{"formula": "hexagonal Gd₂O₃", "sg": "P-3m1, trigonal", "case": "(10-10)-plane biaxial strain: +1.5%, cell clamped out of plane", "xc": "GGA-PBEsol", "magnetic moment per atom [μ_B/atom]": 2.8}